Simulation summary

CuCoP2O7 in P1, No. 1
functional: r²SCAN+U
hole mass (at 29° from the normal to the ac plane): 4.4 m_e
hole mass (at 26° from a): 10 m_e
hole mass (at 9° from the normal to the ab plane): 19 m_e